Calculated properties

When the reaction Rh(EtCp)(CO)2* → Rh(CO)2* + (EtCp)* on Rh(111) precovered with 1.3 (EtCp) per nm² (slab area 1.57 × 10⁻¹⁴ cm² per cell) is calculated with RPBE//rev-vdW-DF2 (remark: only an estimate, as no saddle converged), the activation barrier from the adsorbed reactant is 1.64 eV and the energy of the transition state relative to the gas-phase reactant is 0.66 eV.